Simulation summary

crystal & system & theory & remark & valence band offset relative to the wurtzite phase (anion-aligned) [eV] & CBO with respect to the wurtzite phase (anion-aligned, positive if higher than in wurtzite) [eV] \\
\hline
zinc blende GaN co-doped with 16.7% Zn and 16.7% Zr on the cation sites & fully relaxed Ga$_{32}$Zn$_{8}$Zr$_{8}$N$_{48}$ supercell, one special quasi-random structure & HSE06 on r2SCAN+rVV10 geometries & not checked against measurements & -0.34 & -0.08 \\